{"formula": "zinc-blende GaP", "sg": "F-43m", "case": "interstitial H, charge +1", "xc": "DFT-r2SCAN", "dNN(H–P) [Å]": 1.42, "dNN(H–Ga) [Å]": 1.90, "hydrogen–gallium separation for the 2nd through 4th closest neighboring gallium atoms [Å]": 3.02, "interatomic distance r(H–P) to the 2nd through 3rd closest P atoms [Å]": 3.14}